DFT results

Q: What does r²SCAN+rVV10 give for a surface Ni atom (bonded to H and 4 Si, and to Si of the adsorbate; 0.1 Å above the adsorbate-free surface's top heavy atom) beside reacted SiH4 (split into SiH3 (on Ni and Si) and H (on Si)) on bare NiSi(010), in the setting Pnma, whose b is the shortest axis (coverage 0.89 per nm²) (remark: the thin slab distorts; the surface is metastable, as it has a lower form; other products may be lower)?
A: The d(Ni–H) is 1.66 Å, the length of the shortest nickel–silicon bond is 2.25 Å, the maximum Ni–Si bond length is 2.42 Å and the bond length between surface Ni and adsorbate Si is 2.50 Å.

Q: What does hybrid DFT (HSE06) give for a Si atom (bonded to 3 C at 2.00 to 2.02 Å; 0.0 Å from the defect's centre; 0.5 Å into the 4H-SiC from the interface at the Si face (0001) of 4H-SiC) at a Si dangling bond (backed by three C) (charge -1; 0.5 Å into the 4H-SiC from the interface at the Si face (0001) of 4H-SiC) in a stack of nitrided SiO₂ on the 4H-SiC{0001} faces (remark: one small model of the interface)?
A: The q_IAO(Si) in the ground state is 0.25 e.

Q: What does LAK on r²SCAN geometries give for heavily doped Ge (Fd-3m) with P substituting for 1.56% of the host atoms (6.8×10²⁰ cm⁻³) (periodic dopants in the neutral charge state, undoped r2SCAN lattice vectors, spin-orbit effects omitted, bottom of the conduction band taken at L) (remark: not checked against measurements)?
A: The Fermi energy measured from the bottom of the conduction band for rigid filling of the undoped host bands with as many electrons is 0.374 eV and the N(EF) of the undoped host with rigid bands filled to the same electron concentration is 4.8e+21 per eV per cm³.

Task: estimate the ωB97M-V without VV10//ωB97X-D3(BJ) result for gaseous WO(OMe)2 (name: dimethoxooxotungsten).
Answer: μ 2.51 D

Q: What does PBE0-D3(BJ)//ωB97X-D3(BJ) give for gaseous Mo(PH3)⁻ (sextet, anion of: (phosphine)molybdenum) (remark: the quartet is spin-contaminated, so the true gap may differ much; the ion is at best metastable)?
A: The electronic energy difference E(quartet) − E(sextet) is 0.37 eV.

Task: estimate the PBE0-D3(BJ)//ωB97X-D3(BJ) result for the gas-phase ion-pair formation e⁻ + ScCl2(NHMe) → ScCl(NHMe)⁺ + Cl⁻ + e⁻ (remark: not checked against measurements).
Answer: reaction threshold energy from thermochemistry at 0 K 7.96 eV

Q: What does DFT-LDA give for layered hexagonal (held flat) GaN with La on 16.7% of the cation sites (clamped to the wurtzite phase's (0001) plane at +3% biaxial strain, one quasi-random Ga40La8N48 cell) (remark: not checked against measurements)?
A: The a-axis length is 3.384 Å and the c lattice parameter is 5.020 Å.

Task: estimate the DFT (r2SCAN) result for an In atom (bonded to 6 O at 2.10 to 2.38 Å) in amorphous mixed oxide of indium, gallium and zinc in the atomic proportions 4:2:3 (defect-free, melt-quenched sample 4) (remark: such values missed their lab check, which had only other elements; a learned potential made the glass).
Answer: ¹¹⁵In quadrupolar coupling constant C_Q -162 MHz and EFG asymmetry parameter η 0.15

Q: What does LAK on r²SCAN geometries give for an O atom (bonded to 1 In and 3 Zn at 1.94 to 2.42 Å) in amorphous In-Zn-O with In:Zn = 1:5 (defect-free, melt-quenched sample 1) (remark: such values missed their lab check; a learned potential made the glass)?
A: The C_Q(¹⁷O) is 3.71 MHz.

Task: estimate the HSE06 on r²SCAN+rVV10 geometries result for wurtzite-type GaN with gadolinium substituted on 33.3% of the cation sites (zero external stress, single Ga₃₂Gd₁₆N₄₈ SQS cell, concerted ferroelectric switching via layered hexagonal geometry) (remark: 4f levels left out).
Answer: calculated VBM–CBM gap (at the transition state) 2.2 eV

Q: What does r²SCAN+rVV10 give for a short-circuited MIM structure (insulator: wurtzite GaN(0001), electrodes: RhAl(110)) (8 cation planes thick, CsCl-type RhAl strained to fit the film, abrupt single-domain model, at the interface that the polarization points away from) (remark: not checked against measurements; the electrode is strained by up to 7.4%)?
A: The areal density of N(film)–Al(electrode) contacts is 11.4 per nm², the length of the shortest contact between nitrogen in the film and aluminum in the electrode is 1.94 Å, the interatomic distance averaged over N(film)···Al(electrode) contacts is 2.04 Å, the areal density of N(film)–Rh(electrode) contacts is 4.6 per nm², the length of the shortest contact between nitrogen in the film and rhodium in the electrode is 2.54 Å and the interatomic distance averaged over N(film)···Rh(electrode) contacts is 2.54 Å.

Q: What does hybrid DFT (HSE06) give for Cr on Ti's site in anatase TiO2 (I41/amd) (in its lowest form at each charge) (remark: the supercell may bias an open shell's anisotropy; not checked against measurements)?
A: The defect level E(0/-1) − Ev, hydrostatic strain with ΔV/V₀ = -1.5% is 1.882 eV, the (0/-1) charge transition level above the VBM at -2% biaxial strain in the (001) plane is 2.040 eV and the thermodynamic transition level (0/-1) relative to the valence band maximum, uniaxial stress along [100] giving -1% strain, energetically preferred orientation is 1.922 eV.

Q: What does DFT (r2SCAN) give for a Zn atom (neighbours O at 1.89, 1.91, 1.96 and 2.13 Å; nearest metal Zn at 2.74 Å; 2.26 Å from the defect) at interstitial H (charge +1; as a hydroxyl; nearest metals Zn at 2.2 Å, Zn at 2.3 Å, Zn at 2.4 Å, In at 2.8 Å and In at 2.9 Å) in amorphous mixed oxide of indium, gallium and zinc in the atomic proportions 5:1:6 (remark: such values missed their lab check; a learned potential made the glass)?
A: The C_Q (e²qQ/h) of ⁶⁷Zn is 28.2 MHz and the EFG asymmetry parameter η is 0.71.

Q: What does LAK on r²SCAN geometries give for a Ga atom (bonded to 5 O at 1.93 to 1.99 Å) in amorphous In-Ga-Zn oxide (In:Ga:Zn = 1:1:2) (defect-free, quenched sample 6) (remark: such values missed their lab check; a learned potential made the glass)?
A: The ⁷¹Ga quadrupolar coupling constant C_Q is 11.3 MHz.

Task: estimate the DFT (r2SCAN) result for a Zn atom (bonded to 5 O at 1.97 to 2.19 Å) in amorphous mixed oxide of indium, gallium and zinc in the atomic proportions 2:1:1 (defect-free, melt-quenched sample 7) (remark: such values missed their lab check; a learned potential made the glass).
Answer: C_Q (e²qQ/h) of ⁶⁷Zn 21.5 MHz and EFG asymmetry parameter η 0.47

Q: What does DD-RSH-CAM give for B substituting for W in 2H-S₂W (P6₃/mmc, #194) (remark: this method missed its lab check on levels)?
A: The zero-phonon line (ZPL) for electron capture at q = 0 is 1.23 eV, the reorganisation energy λ for electron capture by a centre of charge 0 is 0.05 eV, the photoluminescence peak energy for radiative recombination of a conduction-band electron with the defect in charge state 0 is 1.18 eV and the 300 K emission peak width (FWHM) for capture of a CBM electron by the 0 charge state is 0.12 eV.